First-principles data

[LAK] Sn5GeSiC3 [Cm] (remark: doubtful: it includes the strain energy of another functional's geometry): mixing enthalpy with respect to Imm2 Sn₅GeSi₄ and Imm2 Sn₅GeC₄ = 95.74 meV/atom